Calculated properties

With DFT (r2SCAN), we obtain for Tl2In3Ga3Te14 [I-4] a formation energy from the elements of -0.35 eV per atom.
With r²SCAN+U, we obtain for nickel(II) selenate [No. 63] a modulus of rigidity of 49 GPa and a tensile modulus of 124 GPa.